Calculated properties

Formula & Theory & Ta-S bond length in the first product (bond formed by the reaction) [Å] & Ta-S Mayer BO (bond formed, product 1) & q$_{Hirshfeld}$(Ta) in product 1 [e] & H–F internuclear separation for the new bond in the second-listed product [Å] & Mayer bond order of the new H-F bond in the second product \\
\hline
gas-phase reaction TaF$_{5}$ + CH$_{3}$SH → Ta(CH$_{3}$S)F$_{4}$ + HF & ωB97X-D3(BJ) & 2.34 & 1.27 & 0.88 & 0.93 & 0.97 \\